| compound | space group | theory | remark | result |
|---|---|---|---|---|
| Fe2CuAl2 | R-3m | r2SCAN | metallic, and in good metals electrons carry most of the heat | bulk over shear modulus 2.37; longitudinal sound speed 6.09 km/s; transverse sound speed 3.16 km/s; mean sound speed 3.54 km/s; Debye temperature 454 K; minimum lattice thermal conductivity 1.3 W/(m K) |
| Sr2ZnWO6 | P21/c | r2SCAN shifted to the HSE06 gap | - | onset of direct absorption at 1 per μm 4.80 eV; calculated onset above band gap 0.20 eV; onset of direct absorption at 10 per μm 4.91 eV; direct absorption at 589 nm 0.00 per μm; efficiency of an ideal solar cell 0.5 μm thick by direct absorption 0.0 % |
| Au₄InMg₅ | P4/mmm, no. 123 | r2SCAN | - | nearest neighbours (Mg–Au) 2.80 Å; nearest neighbours (Mg–In) 3.17 Å |
| B₂O₆PtSr | R3̄, no. 148 | r2SCAN | - | formation energy -2.22 eV/atom |
| B₂CuIr₅Mg₂ | P4/mbm, no. 127 | r2SCAN | - | states at the Fermi level per eV per atom of its element (Ir 5d) 0.50; states at the Fermi level per eV per atom of its element (Cu 3d) 0.35; states at the Fermi level per eV per atom of its element (B 2p) 0.15 |
| Bi₅La₆Sn | C2/m, no. 12 | r2SCAN+rVV10 | - | states at the Fermi level 0.49 per eV per atom |
| Hf₃InPd₁₂ | P4/mmm, no. 123 | r2SCAN | - | volume 15.8 Å³/atom |
| K3CePu2O9 | Cm | r2SCAN | - | net magnetic moment 0.33 μB/atom |
| CdGeSe₄Tl₂ | I4̄2m, no. 121 | r2SCAN+rVV10 shifted to the HSE06 gap | - | refractive index at long wavelengths 2.93; electronic permittivity 8.60; refractive index at 589 nm 3.51; birefringence at long wavelengths 0.091; birefringence at 589 nm 0.153; onset of direct absorption at 1 per μm 2.12 eV |
| NiPdGaF6 | C2/c | HSE06 | - | calculated least direct gap 2.97 eV |
| AuGdRaSe₃ | Cmcm, no. 63 | r2SCAN+rVV10 | - | formation energy -1.71 eV/atom |
| Ga₃HfNi₁₂ | P4/mmm, no. 123 | r2SCAN | - | site moments (Hf) -0.04 μB |